{"compound": "cubic AgCo3", "space_group": "#221", "method": "r2SCAN meta-GGA", "net moment [μB per atom]": 1.46}
{"compound": "ScInAlGaO6", "space_group": "R3", "method": "LAK", "energy of mixing from ScInAl2O6 and ScInGa2O6 in the R3 structure [meV/atom]": 7.070}